r²SCAN gives CoNiP2Zr4 (Pm) a Zr 4d projected DOS at the Fermi level (states/eV per Zr atom) of 0.72, a Co 3d projected DOS at the Fermi level (states/eV per Co atom) of 0.65, a Ni 3d projected DOS at the Fermi level (states/eV per Ni atom) of 0.43 and a P 3p projected DOS at the Fermi level (states/eV per P atom) of 0.10.
r²SCAN gives Ta4ZnC2As (P-6m2) a volume per atom of 14.2 Å^3/atom.
In the lab, FePS (arsenopyrite type, P21/c) shows a band gap of 0.25 eV (ceramic, thermal gap, from resistivity above 500 K, resistivity vs temperature). r²SCAN gives FePS (P2/m) a calculated band gap E_g of 0.00 eV.
r²SCAN predicts that CHfNb (Pmn21) has a volume per atom of 15.2 Å^3/atom.
r²SCAN gives C3GaNb2Ti2 (P63/mmc) a B_0 of 202 GPa.
r2SCAN+U gives BaCu2O8P2 (P-1) a Curie–Weiss temperature of -15 K.
r2SCAN+U gives PbVO(PO4) (P-1) a net magnetic moment μ of 0.00 Bohr magnetons per atom.
r²SCAN predicts that AuBRh3 (R-3m) has a ΔE_f of -0.12 eV/atom.
r²SCAN gives PdSn2Sr (R-3m) a shear modulus of elasticity of 27.1 GPa, a modulus of elasticity of 70.1 GPa, a Poisson coefficient of 0.29, a calculated density of 6.73 g/cc, a K of 52.8 GPa and a universal anisotropy of 2.2.
r2SCAN+U+rVV10 predicts that Br8Mn7O18Sb10 (P-1) has a net magnetic moment μ of 0.00 Bohr magnetons per atom.
r²SCAN predicts that F6GaLiSn (P312) has an electron DOS mass m_de of 0.77 m_0, a N_c at 300 K of 1.7e+19 cm^-3, an energy offset of the second conduction band from the first of 1.18 eV, an effective mass (holes) of 1.2 m_0, a m_dh* of 1.8 m_0 and a valence-band effective DOS at 300 K of 6.1e+19 cm^-3.
r²SCAN predicts that CuO3Sr2 (Immm) has a CBM effective mass of 1.80 m_0.